the trigonal Hf2VC3 (10-10) surface in P-3m1 (t_film = 10.9 Å) was studied in PBEsol+DMFT, where its long-time d-shell moment in the paramagnet (maximum over sites) equals 0.215 μB, its max. instantaneous d moment equals 1.767 μB and its quasiparticle mass enhancement factor m*/m_b equals 1.107.